Calculated properties

VSi$_{2}$ (vanadium disilicide) (P6$_{2}$22, no. 180), S trapped at a vacancy of V, S coordination: 6 Si + 1 V | PBEsol on rescaled r2SCAN geometries (remark: not checked against measurements) | interstitial S–vacancy binding energy without zero-point correction (positive = attractive) 3.82 eV | E$_{b}$(S–vacancy) for interstitial S (positive = bound, incl. r²SCAN ZPE) 3.83 eV
WN (tungsten mononitride) (Pm$\bar{3}$m, no. 221), S trapped at a vacancy of W, 3 W and 3 N around the S atom, N of the host moved out of lattice position | r²SCAN (remark: not checked against measurements; the lowest interstitial has a host atom off its site, which may take a high barrier to reach; in the undisturbed crystal it would dissolve less, bind to vacancies more strongly and perhaps move faster) | interstitial S–vacancy binding energy without zero-point correction (positive = attractive) 3.57 eV | E$_{b}$ of interstitial S to the vacancy (with ZPE, E$_{b}$ > 0 for attraction) 3.58 eV